Calculations on C10H12CdN10O12 in P-1 with HSE06 hybrid DFT yield a calculated minimum direct energy gap of 4.63 eV and a calculated E_gap with SO coupling of 4.58 eV. With HSE06 hybrid DFT, we obtain for CuGaAlO4 in P4_122, tetragonal a calculated minimum direct energy gap of 3.84 eV. Calculations on BaPtPuS3 in Cmcm with HSE06 hybrid DFT yield a calculated minimum direct energy gap of 0.72 eV. Calculations on Ba2CeSnO6 in Fm-3m with r2SCAN meta-GGA yield a calculated minimum direct energy gap of 2.63 eV and a calculated E_gap with SO coupling of 2.54 eV.